DFT results

BaAl2Se4 (space group I422)
functional: r²SCAN+rVV10
volume: 28 Å³/atom